First-principles data

At the rVV10 level, a S-on-Se substitution (site 3 of 7) in TiMo3Se7Te (P1) (sublattice concentration 1/14) shows an electronic DOS in a window of about ±0.4 eV centered on the Fermi energy of 0.415 states/eV per atom. According to HSE06, a neutral Sc vacancy in Sc2CoNiGa10 (P4/mmm) (28-atom cell) has an electronic DOS in a window of about ±0.4 eV centered on the Fermi energy of 0.267 states/eV per atom. According to HSE06, Sn substituting for Ge in CoNiGe4 (Fmmm) (1 in 16) has an electronic DOS in a window of about ±0.4 eV centered on the Fermi energy of 0.262 states/eV per atom. According to HSE06+D3(BJ), NbSe2 (P6_3/mmc) (remark: doubtful: the cell's symmetry or starting geometry may have kept it from a lower structure) has an electronic DOS in a window of about ±0.4 eV centered on the Fermi energy of 0.491 states/eV per atom. According to r2SCAN, a Hf-on-Nb substitution (4-fold site) in Ba2Nb5O9 (P4/mmm) (20% Hf substitution) has an electronic DOS in a window of about ±0.4 eV centered on the Fermi energy of 0.239 states/eV per atom. At the TPSS level, a neutral Ti monovacancy (site 2 of 2) in WTi2IrO8 (Cmm2) (24 atoms per supercell) shows an electronic DOS in a window of about ±0.4 eV centered on the Fermi energy of 0.368 states/eV per atom. At the HSE12s level, Ti3RhIr8 (P2/m) shows an electronic DOS in a window of about ±0.4 eV centered on the Fermi energy of 0.540 states/eV per atom. According to r2SCAN+SOC, a neutral Mo monovacancy (6-fold site) in Mo10Si5P (C2) (32 atoms per supercell) has an electronic DOS in a window of about ±0.4 eV centered on the Fermi energy of 0.596 states/eV per atom.